crystal & space group & method & remark & total magnetic moment per atom [μB/atom] & measured \\
\hline
B6P & R-3m & r2SCAN+rVV10 & - & 0.00 & - \\
Sm6Cu16Al7 & Cm & r²SCAN & 4f moments left out & 0.00 & - \\
YNi₂Ge₂ & I4/mmm, #139 & r²SCAN & - & 0.00 & - \\
ordered Ba₀.₅Sr₀.₅FeO₃ & R3̄m, #166 & r2SCAN+U & - & 0.50 & - \\
Ag₂ZnCl₄ & Fddd, #70 & r2SCAN+D4 & - & 0.00 & - \\
LaCoSi & P4/nmm, #129 & PBEsol & the magnetic order is undecided & 0.09 & - \\
antifluorite dicalcium silicide & - & r2SCAN+rVV10 & - & 0.00 & - \\
Li₃SbSe₄ & P4̄3m, #215 & r2SCAN+rVV10 & - & 0.00 & - \\
MgPd2Pb & Fm-3m & r²SCAN & - & 0.00 & - \\
K₃BN₂ & P2₁/c, #14 & r²SCAN & - & 0.00 & - \\
YRuSi & Pnma, #62 & r²SCAN & - & 0.00 & - \\
YNi₄As₂ & P4₂/mnm, #136 & r²SCAN & - & 0.00 & - \\
WOsSiB & Cmcm, #63 & r²SCAN & - & 0.00 & - \\
Gd5Ni3 & P-1 & r²SCAN & - & 4.86 & - \\
NdFeSi & P4/nmm, #129 & r²SCAN & 4f moments left out & 0.00 & saturation moment per atom = 0.467 μB (PbFCl type) \\
KBiCo₂O₆ & P312, #149 & r²SCAN & - & 0.00 & - \\
InGaSiTe₄ & I4̄, #82 & r²SCAN & - & 0.00 & - \\
Sr2AuO2I & R-3m & r²SCAN & - & 0.00 & - \\
Sr3La4O9 & P-3m1 & r²SCAN & - & 0.00 & - \\
TbMgRh & P-62m & r²SCAN & 4f moments left out & 0.00 & - \\
BaBr2·2H2O & P4/nmm & r²SCAN & - & 0.00 & - \\
CaLa2TiO6 & R-3 & r²SCAN & - & 0.00 & - \\
PtBiSb & P2₁3, #198 & r2SCAN+rVV10 & - & 0.00 & - \\
PaCF & R3̄m, #166 & r²SCAN & - & 0.00 & - \\
ZrRe₄₇ & P6̄2m, #189 & r²SCAN & - & 0.00 & - \\
Li2PbZn3Cl12 & P-31m & r²SCAN & - & 0.00 & - \\
Pt3Ga3Ge4 & Im-3m & r²SCAN & - & 0.00 & - \\
Rb2Te2S & Cc & r2SCAN+rVV10 & - & 0.00 & - \\
rocksalt zirconium monoxide & - & PBE & - & 0.00 & - \\
AcIr3B2 & P6/mmm & r²SCAN & - & 0.00 & - \\
K₂AgSbCl₆ & P2₁/c, #14 & r2SCAN+rVV10 & - & 0.00 & - \\
K₃CuO & Pm3̄m, #221 & r2SCAN+rVV10 & - & 0.00 & - \\